First-principles data

[DFT-r2SCAN] low-density amorphous InGaZnO4 (5.24 g/cm³), Zn atom (neighbours O at 1.93, 1.96, 2.05 and 2.18 Å; nearest metal Ga at 2.78 Å; 3.12 Å from the defect) at interstitial H (charge +1; as a hydroxyl; nearest metals In at 2.6 Å, In at 2.7 Å, Ga at 3.0 Å, Ga at 3.1 Å and Zn at 3.1 Å) (remark: not checked against measurements; a learned potential made the glass; without the cell's charged background, about 0.2 eV higher per unit of positive charge; with the core hole its sign may differ): initial-state ΔBE(Zn 1s) vs. the Zn mean in the defect-free film = 0.48 eV, defect-induced initial-state shift in the Zn 1s binding energy of the same atom = 0.51 eV